tetragonal KNa4CuO2Se (P4/mmm) was studied in r2SCAN shifted to the HSE06 gap, where its n_o(589 nm) equals 1.87 and its n_c(589 nm) equals 1.92.
Within r2SCAN, tetragonal TiGa2Al (I4/mmm) is found to have an average Bader charge of Ti of 1.03 e, an average Bader charge of Ga of -0.64 e and an average Bader charge of Al of 0.25 e.
cubic FePt6Cu (Fm-3m) was studied in r2SCAN, where its modulus of elasticity in shear equals 84.9 GPa, its Young modulus equals 228 GPa, its Poisson's ratio σ equals 0.35, its D_calc equals 18.4 g/cm³, its bulk modulus equals 246 GPa and its Ranganathan–Ostoja-Starzewski anisotropy index equals 0.39.
Within r2SCAN+rVV10, trigonal Cs3Ag2SrBr9 (P-3m1) is found to have a Cs 5p orbital occupancy per atom of 6.0, a Cs 5p-band center vs. E_F (occupied states) of -7.24 eV, an Ag 4d orbital occupancy per atom of 9.6, an Ag 4d-band center vs. E_F (occupied states) of -3.69 eV, a Br 4p orbital occupancy per atom of 5.6 and a Br 4p-band center vs. E_F (occupied states) of -1.86 eV.
tetragonal Ni2MnAl (P4/mmm) was studied in r2SCAN, where its imaginary part of the dielectric constant due to interband transitions at 3 eV equals 12 and its imaginary part of the dielectric constant due to interband transitions at 5 eV equals 8.4.
triclinic Ba2InF8 (P-1) was studied in HSE06, where its maximum absolute site-projected moment within F spheres equals 0.48 Bohr magnetons.
orthorhombic Ca3Bi4 (Cmcm) was studied in r2SCAN+rVV10, where its formation enthalpy equals -0.76 eV atom⁻¹.
Within r2SCAN+rVV10, orthorhombic Rb2PdBrCl3 (Amm2) is found to have a C11 of 24.4 GPa, a C12 of 10.9 GPa, a C13 of 10.4 GPa, a C22 of 26.1 GPa, a C23 of 9.2 GPa and a C33 of 21.9 GPa.
Within r2SCAN, cubic CaLa3Pd4 (Im-3m) is found to have a bulk modulus K of 72 GPa.
tetragonal BaAu2Se2 (I41/amd) was studied in r2SCAN+rVV10, where its ΔE(VB1–VB2) equals 0.00 eV.
rhombohedral Y4Ir2Pd (R-3m) was studied in r2SCAN, where its modulus of elasticity in shear equals 39.2 GPa, its Young modulus equals 104 GPa, its Poisson's ratio σ equals 0.33, its D_calc equals 8.81 g/cm³, its bulk modulus equals 102 GPa and its Ranganathan–Ostoja-Starzewski anisotropy index equals 0.83.
Within r2SCAN+U+rVV10, monoclinic TlYCrCl6 (C2) is found to have an average volume per atom of 29.4 A^3/atom.